[r2SCAN] B3Ba3BrO9Pb2 (C222_1): largest thickness-shear coupling k² = 0.5 %, maximum effective transverse piezoelectric coefficient e_31,f = 0.18 C/m2, highest piezoelectric harvester figure of merit = 0.26 GPa